With r2SCAN, we obtain for a fluorine-on-oxygen substitution (F_O) in fluorite PuO2 (1/16 substitution) a net spin moment of the cell of 33 μB and a largest spin moment on one atom of 4.290 μB. With r2SCAN+rVV10, we obtain for Al substituting for Fe (15-fold site) in Fe5Si3 (P63/mcm) (1 in 20) (remark: doubtful) a net spin moment of the cell of 33.09 μB. With r2SCAN+rVV10, we obtain for a tantalum-on-tin substitution (Ta_Sn) in stannite Cu2CdSnSe4 (I-42m, no. 121) (1/4 substitution) (remark: doubtful: the moment doesn't fit the electron count, so bands are partly filled on this k-mesh) a net spin moment of the cell of 0.556 μB and a largest spin moment on one atom of 0.316 μB. With DD-r2SCANH, we obtain for a niobium-on-selenium substitution (Nb_Se) in CuSeO4 (C2/c, no. 15) (1/6 substitution) a net spin moment of the cell of 5 μB and a largest spin moment on one atom of 0.804 μB. With PBEsol, we obtain for Pt substituting for Mn in Ca2MnSbO6 (P21/m) (1 in 4) (remark: not the ground state) a net spin moment of the cell of 12.93 μB and a largest spin moment on one atom of 3.566 μB. With r2SCAN, we obtain for a silicon-on-arsenic substitution (Si_As) in Al6N5As (R3, no. 146) (1/4 substitution) a net spin moment of the cell of 1 μB and a largest spin moment on one atom of 0.238 μB. With r2SCAN, we obtain for a cerium-on-strontium substitution (Ce_Sr) in antiferrodistortive SrTiO3 (1/8 substitution) (remark: doubtful) a net spin moment of the cell of 0.408 μB and a largest spin moment on one atom of 0.902 μB. Calculations on a lanthanum-on-titanium substitution (La_Ti) in titanium gallium fluoride (TiGaF5) (C2/c, no. 15) (1/4 substitution) with WC yield a net spin moment of the cell of 1 μB and a largest spin moment on one atom of 0.386 μB.